Simulation summary

Formula & Space group & Functional & Result \\
\hline
LaSc2Zn3 & P4/mmm & r²SCAN & shortest Sc–Zn bond length 2.85 Å; shortest La–Zn bond length 3.26 Å \\
Y2RhCuAl4 & Amm2 & r²SCAN & shortest Cu–Al bond length 2.50 Å; shortest Rh–Al bond length 2.54 Å; shortest Y–Rh bond length 2.86 Å; shortest Y–Cu bond length 2.89 Å \\
C10H9N3O4 & P-1 & r2SCAN+rVV10 & shortest H–O bond length 0.99 Å; shortest H–N bond length 1.04 Å; shortest C–H bond length 1.08 Å; shortest O–N bond length 1.24 Å; shortest C–N bond length 1.28 Å; nearest-neighbour spacing d(C–C) 1.37 Å \\
Y3SiSe2 & Immm & r²SCAN & shortest Y–Si bond length 2.83 Å; shortest Y–Se bond length 2.89 Å \\